| compound | system | functional | remark | nuclear quadrupole coupling constant C_Q of ⁷¹Ga [MHz] |
|---|---|---|---|---|
| amorphous In-Ga-Zn oxide (In:Ga:Zn = 2:1:1) | Ga atom (bonded to 4 O; 3.01 Å from the defect) at an O vacancy holding two H (charge +2; as one H on metal and a hydroxyl; the missing O was bonded to 1 In, 1 Ga and 2 Zn; nearest metals In at 1.8 Å, Zn at 2.0 Å, Zn at 2.2 Å, Ga at 2.4 Å and Zn at 3.6 Å) | LAK on r²SCAN geometries | such values missed their lab check; a learned potential made the glass; the sign means little, as η is near 1 | -8.9 |